Computed values

amorphous InGaZnO4 of low density (5.24 g/cm³), O atom (bonded to 1 In and 3 Zn; to 2 In and 2 Zn without the defect; 3.96 Å from the defect) at an O vacancy holding one H (charge +1; as H on metal; the missing O was bonded to 1 In, 1 Ga and 1 Zn; nearest metals Ga at 1.6 Å, Zn at 2.1 Å, In at 2.5 Å, Zn at 3.0 Å and In at 3.6 Å) by HSE06 on r²SCAN geometries (remark: such values missed their lab check; a learned potential made the glass) -> ¹⁷O QCC (C_Q) -3.35 MHz
non-crystalline In–Ga–Zn oxide with [In]:[Ga]:[Zn] = 5:1:6, O atom (bonded to 2 In and 1 Ga; 3.99 Å from the defect) at an O vacancy holding two H (charge 0; as two H on metals; the missing O was bonded to 1 In and 3 Zn; nearest metals Zn at 1.9 Å, Zn at 1.9 Å, In at 2.1 Å, Zn at 2.2 Å and In at 3.6 Å) by LAK on r²SCAN geometries (remark: such values missed their lab check; a learned potential made the glass) -> ¹⁷O QCC (C_Q) 2.44 MHz
non-crystalline In–Ga–Zn oxide with [In]:[Ga]:[Zn] = 2:2:1, O atom (bonded to 3 In and 1 Zn; 3.57 Å from the defect) at interstitial H (charge -1; as H on metal; nearest metals Ga at 1.6 Å, In at 1.9 Å, Ga at 2.7 Å, Zn at 3.1 Å and Ga at 3.2 Å) by DFT (r2SCAN) (remark: such values missed their lab check; a learned potential made the glass; usually not the lowest form at this charge; the sign means little, as η is near 1) -> ¹⁷O QCC (C_Q) 2.76 MHz, quadrupolar asymmetry parameter ηQ 0.93
non-crystalline In–Ga–Zn oxide with [In]:[Ga]:[Zn] = 1:3:2, O atom (bonded to 2 Ga and 1 Zn; 2.99 Å from the defect) at an O vacancy holding one H (charge +1; as H on metal; the missing O was bonded to 1 Ga and 3 Zn; nearest metals Ga at 1.7 Å, Zn at 2.1 Å, Zn at 2.1 Å, Zn at 2.3 Å and Ga at 3.0 Å) by HSE06 on r²SCAN geometries (remark: such values missed their lab check; a learned potential made the glass) -> ¹⁷O QCC (C_Q) 5.73 MHz
Ga-Zn-O in the amorphous phase (Ga:Zn at. ratio 1:5), O atom (of a hydroxyl; neighbours Zn at 1.93 Å (which has 4 O), Zn at 2.06 Å (4 O); H at 0.988 Å; 0.99 Å from the defect) at interstitial H (charge -1; as a hydroxyl; nearest metals Zn at 2.4 Å, Zn at 2.4 Å, Zn at 2.6 Å, Zn at 2.6 Å and Zn at 3.3 Å) by HSE06 on r²SCAN geometries (remark: such values missed their lab check; a learned potential made the glass; it may ionize in a larger cell; metals trap two of the electrons, and in HSE06 such forms are almost never as stable as charge +1; includes a lasting rearrangement of the glass) -> ¹⁷O QCC (C_Q) -4.73 MHz, quadrupolar asymmetry parameter ηQ 0.55
non-crystalline In–Ga–Zn oxide with [In]:[Ga]:[Zn] = 4:2:3, O atom (neighbours Zn at 2.09 Å (which has 4 O), In at 2.16 Å (5 O), In at 2.17 Å (6 O), In at 2.22 Å (5 O); 2.58 Å from the defect) at an O vacancy holding one H (charge +1; as H on metal; the missing O was bonded to 3 In and 1 Zn; nearest metals In at 2.1 Å, In at 2.3 Å, Zn at 2.4 Å, In at 2.7 Å and Zn at 3.1 Å) by HSE06 on r²SCAN geometries (remark: such values missed their lab check; a learned potential made the glass) -> ¹⁷O QCC (C_Q) -2.66 MHz, quadrupolar asymmetry parameter ηQ 0.62
In-Ga-O in the amorphous phase (In:Ga at. ratio 1:1), O atom (bonded to 3 In and 1 Ga at 1.86 to 2.32 Å), defect-free quenched configuration #1 by DFT (r2SCAN) (remark: such values missed their lab check; a learned potential made the glass) -> ¹⁷O QCC (C_Q) -2.75 MHz, quadrupolar asymmetry parameter ηQ 0.35
amorphous In-Ga-Zn oxide (In:Ga:Zn = 1:1:2), O atom (bonded to 2 In and 2 Zn; 2.59 Å from the defect) at an O vacancy holding two H (charge 0; as two H on metals; the missing O was bonded to 3 In and 1 Zn; nearest metals In at 2.1 Å, Zn at 2.3 Å, In at 2.5 Å, In at 2.6 Å and Zn at 3.4 Å) by LAK on r²SCAN geometries (remark: such values missed their lab check; a learned potential made the glass; includes a lasting rearrangement of the glass) -> ¹⁷O QCC (C_Q) 1.45 MHz